Calculated properties

Sc3CdN [Pm-3m] / r2SCAN / atomic volume: 17.7 Å³ per atom
intermetallic Ba$_6$PdAu$_2$ [Pnnm] / r2SCAN / atomic volume: 48.0 Å³ per atom
intermetallic TaRu$_4$Ga$_3$ [I4/mmm] / r2SCAN / atomic volume: 14.0 Å³ per atom
scandium niobium silicide Sc$_2$Nb$_3$Si$_3$ [Cmcm] / r2SCAN / atomic volume: 17.3 Å³ per atom
Ca3AuGe3 [C2/m] / r2SCAN / atomic volume: 23.2 Å³ per atom
Hf$_2$GeSi [Amm2] / r2SCAN / atomic volume: 17.4 Å³ per atom
scandium gallium nitride Sc$_3$GaN [Pm-3m] / r2SCAN / atomic volume: 16.7 Å³ per atom
HfSn2 [P6222] / r2SCAN / atomic volume: 22.3 Å³ per atom